Computed values

| formula | case | functional | remark | result |
|---|---|---|---|---|
| restructured pre-fluorinated m-HfO2(-111) carrying F, after O-to-F exchange of 0.8 O nm⁻² at 2 F per O removed | 1.31 nm² surface cell | r²SCAN+rVV10 | a rebuilt layer, which a real surface needn't reach; from a provisional projection | ICOHP_avg of unbroken back bonds to F and O (pre-modification, surface Hf that bonds to 1 added F) -4.14 eV; mean ICOHP of the unbroken Hf–F and Hf–O backbonds after surface modification (surface Hf bound to 1 of the added F atoms) -4.22 eV |
| structurally rearranged fluorine-bearing amorphous Al2O3 with 1.8 oxygen atoms per square nanometer each replaced by 2 F | 1.11 nm² surface cell | r²SCAN+rVV10 | a rebuilt layer, which a real surface needn't reach; from a provisional projection; one patch of a glass that a learned potential made | ICOHP_avg of unbroken back bonds to F and O (pre-modification, surface Al that bonds to 1 added F) -5.40 eV; mean ICOHP of the unbroken Al–F and Al–O backbonds after surface modification (surface Al bound to 1 of the added F atoms) -5.45 eV |
| a rearranged form of fluorinated wurtzite ZnO(10-10), with F, after adsorbing 4.5 HF per nm² | 1.34 nm² cell | r²SCAN+rVV10 | a rebuilt layer, which a real surface needn't reach; from a provisional projection | ICOHP_avg of unbroken back bonds to F and O (pre-modification, surface Zn that bonds to 1 added F) -1.68 eV; mean ICOHP of the unbroken Zn–F and Zn–O backbonds after surface modification (surface Zn bound to 1 of the added F atoms) -1.46 eV |